Calculated properties

compound & space group & case & functional & nearest-neighbor Cr-C distance (charge state +1) [angstrom] & off-centre displacement of the Cr atom at charge +1 [angstrom] & nearest-neighbor Cr-C distance (charge state 0) [angstrom] & off-centre displacement of the Cr atom at charge 0 [angstrom] & nearest-neighbor Cr-C distance (charge state -1) [angstrom] & off-centre displacement of the Cr atom at charge -1 [angstrom] \\
\hline
4H-SiC & P63mc & Cr on Si's site, on the 2b site with 4 C neighbours at a mean 1.89 Å & HSE & 1.89 & 0.01 & 1.94 & 0.01 & 1.99 & 0.02 \\